crystal & symmetry & system & theory & volume [Å^3/atom] \\
\hline
W$_{2}$Au$_{10}$Zn$_{3}$Pd & Amm2, #38 & -0.5% biaxial strain parallel to (001) & r2SCAN & 16.4 \\